Computed values

r2SCAN+rVV10 gives a 5-layer stack of WSe2 in AbA CaC AcA BaB AbA stacking (sites lettered from the bottom, anions in capitals) (remark: not checked against measurements) an EC − E_vac,top at 0.53 of the Γ→K path of -3.803 eV, a layer-projected weight of the conduction band minimum (CBM) on layer 1 from the bottom of 4 %, a layer-projected weight of the conduction band minimum (CBM) on layer 2 from the bottom of 16 %, a layer-projected weight of the conduction band minimum (CBM) on layer 3 from the bottom of 27 %, a layer-projected weight of the conduction band minimum (CBM) on layer 4 from the bottom of 35 % and a layer-projected weight of the conduction band minimum (CBM) on layer 5 from the bottom of 17 %.